Q: What does r²SCAN give for La2Pt3Al4Si2 [Cmmm]?
A: The interband contribution to ε2 at 0.5 eV is 84, the interband contribution to ε2 at 0.75 eV is 45, the interband contribution to ε2 at 1 eV is 28, the interband contribution to ε2 at 1.25 eV is 23, the interband contribution to ε2 at 1.5 eV is 16 and the interband contribution to ε2 at 2 eV is 12.

Task: estimate the r²SCAN result for B1 Pd1 Rh2 Y1 [P4/mmm, No. 123].
Answer: heat of formation -0.83 eV atom⁻¹

Q: What does r²SCAN give for Ba2 Ga1 Mg6 Zn1 [R-3m, No. 166]?
A: The average partial charge on barium by Bader partitioning is 1.07 e, the average partial charge on magnesium by Bader partitioning is 0.95 e, the average partial charge on zinc by Bader partitioning is -3.90 e and the average partial charge on gallium by Bader partitioning is -3.94 e.

Q: What does r2SCAN+U+rVV10 give for Ag5 Br8 Cu1 [I-4, No. 82]?
A: The electronic density of states at the Fermi level N(EF) is 0.82 per eV per atom.

Q: What does r2SCAN+rVV10 give for As1 In4 Se3 [I4/mmm, No. 139]?
A: The average Bader volume of In is 20.1 Å3, the average Bader volume of As is 27.4 Å3 and the average Bader volume of Se is 28.2 Å3.

Task: estimate the r2SCAN+rVV10 result for C12H11CdCl2N5O3 [P-1, No. 2].
Answer: ratio of bulk to shear moduli (K/G) 2.16, longitudinal sound velocity vL 3.64 km/s, transverse elastic wave velocity vt 1.95 km/s, mean acoustic wave velocity 2.17 km/s, Debye temperature 293 K and κph,min 0.86 W/m-K

Task: estimate the r²SCAN result for C3 Hf4 P3 Ti2 [C2/c, No. 15].
Answer: electric field gradient Vzz at Ti 0.51 ×10²¹ V/m², (Vxx − Vyy)/Vzz at the Ti site 0.62, absolute value of the nuclear quadrupole coupling constant of titanium 3.03 MHz and highest zero-field quadrupole resonance frequency of the Ti nuclei 0.623 MHz

Task: estimate the r2SCAN+U result for Co1 Mg6 O8 [Fm-3m, No. 225].
Answer: bulk modulus 154 GPa